DFT results

- Mg₃Zn₂O₅(001) (space group No. 71), 15.0 Å thick film: rigid-ion Morse (force field) surface energy σ 2.0 J/m²
- Nb2AsP (space group Imm2), (100) surface, 10.1 Å film: SevenNet-0 (machine-learned potential) surface energy σ 1.9 J/m²